First-principles data

* F interstitial in amorphous In-Zn-O (In:Zn = 1:1), at a site where it rests at charge -1 as a fluoride ion, with F bonded to Zn at 2.07 Å, In at 2.27 Å, Zn at 2.50 Å, Fermi level at the conduction band minimum, against ½F2: HSE06 (relaxed in HSE06) (remark: a learned potential made the glass; not checked against measurements; one site in one model) defect formation energy E^f[X^q] for q = -1 -2.84 eV
* aluminum phosphide (AlP) in F-43m, shifted antiphase boundary (APB) on the (110) plane, after sliding sideways from the ideal structure: PBEsol on r²SCAN geometries (remark: not checked against measurements) fault energy per unit area 646 mJ/m²
* amorphous indium gallium zinc oxide with an atomic ratio of In:Ga:Zn = 1:1:2, O vacancy (charge +1; the missing O was bonded to 1 Ga and 3 Zn; nearest metals Ga at 1.6 Å, Zn at 2.0 Å, Zn at 2.1 Å, Zn at 2.3 Å and Zn at 3.3 Å): HSE06 on r²SCAN geometries (remark: not checked against measurements; a learned potential made the glass; this form is never the stable one in HSE06) In, Ga and H hyperfine-induced ESR width (SD of the full spectrum about its centre) 49.6 mT, standard deviation of the full EPR spectrum due to In, Ga and H hyperfine splittings excluding the largest-contributing nucleus 7.9 mT, normalized participation ratio of the spin density (~160-atom cell) 0.051
* defect pyrochlore CaSnO₃, stress-free: r²SCAN+rVV10 (remark: not checked against measurements; the defect-pyrochlore cell's phonons weren't tested) E_rel (perovskite reference) 1531.6 meV per formula unit
* amorphous organosilicate dielectric (SiCOH) averaging 0.67 methyl groups per silicon atom (simulated as Si₂₇C₁₈O₄₅H₅₄), reaction Si-CH3 + NH3 → Si-NH2 + CH4 of one molecule with one Si-CH3 bond, at one 1.83 Å bond picked as typical, with the attacked Si bonded to 3 O and 1 C, and the leaving C to 3 H and 1 Si at angles of 108°, 111° and 113° to the bond: transition-state theory on r²SCAN+rVV10 (remark: not checked against measurements; the glass is a bond-switching model; no tunnelling or back reaction) pre-exponential factor including the ZPE term at 900 °C (log10 of the value in s⁻¹) 12.6
* a-Ga-Zn-O (cation ratio Ga:Zn = 2:1), O atom (bonded to 4 Ga; 3.43 Å from the defect) at an O vacancy holding one H (charge +1; as H on metal; the missing O was bonded to 3 Ga; nearest metals Ga at 1.8 Å, Ga at 2.0 Å, Ga at 2.3 Å, Zn at 3.2 Å and Ga at 3.3 Å): DFT-r2SCAN (remark: such values missed their lab check; a learned potential made the glass) C_Q(¹⁷O) 2.84 MHz, asymmetry parameter of the nuclear quadrupole interaction 0.50
* the reaction HMe-amd* → Me-amd* + H* on Si-terminated CoSi2(111), HMe-amd: N,N'-dimethylacetamidine, Me-amd: N,N'-dimethylacetamidinate: optB88-vdW//rev-vdW-DF2 (remark: the same calculation in rev-vdW-DF2 missed its lab check) activation energy (Ea) relative to the adsorbed reactant state 0.91 eV, transition-state energy relative to the gas-phase reactant -0.65 eV
* CHCHCHCHC adsorbed on the Si-terminated (112) surface of tetragonal MoSi₂: RPBE//rev-vdW-DF2 (remark: the same calculation in rev-vdW-DF2 missed its lab check; the surface itself rearranges) reaction energy of formation from gaseous CH₄ and gaseous H₂ 6.78 eV
* isolated neutral H–K diatomic system, lowest electronic state found, relative to the separate atoms: scalar-relativistic CCSD(T) (remark: not checked against measurements; less sure, as one determinant describes the pair poorly) two-body interaction energy at 0.25 Å separation 335.3 eV
* the reaction BH2Cl* → BHCl* + H* on Co(0001): RPBE//rev-vdW-DF2 activation energy (Ea) relative to the adsorbed reactant state 0.15 eV, transition-state energy relative to the gas-phase reactant -0.97 eV
* bare monoclinic HfO2(001), etch step *OH + *OH → *O + H2O(g) (H2O forming from OH and a neighbouring OH; once the site has reacted with 2 HBr), 1.06 nm² cell: r²SCAN+rVV10 (remark: not checked against measurements; the product is barely a minimum; the surface is metastable, as it has a lower form) product desorption energy 0.52 eV
* Hf(OMe)4 adsorbed on amorphous SiO2 with 4.1 Si-CH3 per nm², coverage 0.69 per nm², intact: HSE06-D3//r²SCAN+rVV10 (remark: not checked against measurements; one small patch, and a learned potential made the glass; counts from the monomer, though the vapour can be largely dimers) adsorbate binding energy Eb (more negative = stronger binding) -0.92 eV